We ran r2SCAN meta-GGA on Ir diffusion by exchange with a vacancy in WSi₂ [I4/mmm] (at a W lattice site with a paired W vacancy, rich limits bounded by the pure elements or by spontaneously forming vacancies, no competing compounds included) (remark: this method missed its lab check; may not be converged with the cell's size; an upper bound; diffusion in real samples may be far faster) and found that its activation energy of diffusion with equilibrium vacancies, W-rich is 9.73 eV and its activation energy of diffusion with equilibrium vacancies, Si-rich is 8.80 eV.